Calculated properties

bare (110) surface of rutile GeO2, recoil ejection of Ge from the surface, primary knock-on atom Ge, 1.48 Å deeper than the outermost atom, 5 Ge–O bonds to the slab, directed along the normal toward vacuum, 1.07 nm² cell, 0 K by r2SCAN molecular dynamics (remark: not checked against measurements) -> outward kinetic energy of the emitted germanium atom far from the surface, estimated for a recoil of 15.68 eV 0.26 eV, outward kinetic energy of the emitted germanium atom far from the surface, estimated for a recoil of 21.47 eV 6.25 eV